Compound & Symmetry & Case & Theory & Result \\
\hline
InGa$_{3}$P$_{4}$ & R3m, rhombohedral & - & MACE-MPA-0 (machine-learned potential) & volume 22 Å³ per atom \\
HfZrSnO6 & P3m1 & at 5 GPa & DFT-PBE & volume 11 Å³ per atom \\
4H-SiC & - & initial structure: P63mc, variant 1 & PET-OMAD-S (machine-learned potential) & energy relative to the R3m structure 0.64 meV/atom \\
WMoSe4 & - & sheet, +1.5% uniaxial strain in its plane, at right angles to a shortest lattice vector, other dimensions held & HSE06@PBE & electron affinity 3.3 eV \\